Calculated properties

## Na2ZnGe2S6 in Cc
r²SCAN results
bulk modulus B$_0$: 25 GPa

## CsYMgS3 in Cmcm
r2SCAN+rVV10 results
calculated band-gap energy: 3.2 eV